We ran GGA-PBEsol on a neutral H interstitial in Cs2LiSbCl6 (space group P4/mmm) (30-atom cell) and found that its calculated largest spacing between adjacent energy levels near the Fermi level is 1.294 eV and its calculated energy of the lowest unoccupied state relative to the highest occupied state is 0.000 eV.
When orthorhombic BaSrHfTiO₆ (space group Pmmm, no. 47) is calculated with PBEsol+U, the K0 is 175 GPa.
When a neutral missing Te atom (v_{Te}) in α-MnTe (space group P6₃/mmc, no. 194) (supercell of 36 atoms, under manganese-rich conditions) is calculated with GGA-PBEsol (remark: doubtful: it includes the strain energy of another functional's geometry), the ΔEf is 3.38 eV.
When the (100) surface of Ru2GaP (space group P21) (4.7 Å film) is calculated with GGA-PBEsol, the electron affinity (EA) is 4.70 eV.
When a neutral O vacancy (site 3 of 4) in ZrTiO4 (space group P21/m) (24-atom cell, from the pure elements) is calculated with MACE-MPA-0 (machine-learned potential), the ΔEf is 5.36 eV.
When a zinc-blende InSb(110) slab (space group F4̄3m, no. 216) (7.0 Å slab) is calculated with HSE06, the electron affinity (EA) is 4.16 eV. Measurements on it find an electron affinity of 4.59 eV (single crystal, (110) face, photoelectric threshold minus gap).
We ran HSE06@PBE on the (010) surface of ZnAs (space group Pbca) (11.0 Å film) and found that its electron affinity (EA) is 3.85 eV.
We ran HSE06 on a 2D slab of SnO and found that its electron affinity (EA) is 2.05 eV.
When a 2D slab of hexagonal ZrSSe (space group P6₃mc, no. 186) (4L) is calculated with PBE+D3(BJ) (remark: doubtful), the electron affinity (EA) is 5.70 eV.
We ran GGA-PBE on a zinc-blende SiGe(110) slab (H-capped slab of thickness 7.9 Å) and found that its electron affinity (EA) is 3.33 eV.
We ran GGA-PBEsol on an orthorhombic TiTaC(110) slab (space group Imma, no. 74) (6.5 Å slab) and found that its calculated band gap is 0.00 eV.
We ran GGA-PBE on a hexagonal HfN(101̄0) slab (space group P6₃/mmc, no. 194) (10.9 Å slab) and found that its work function φ is 3.84 eV. Experiment gives HfN (Fm-3m) a work function of 3.7 eV.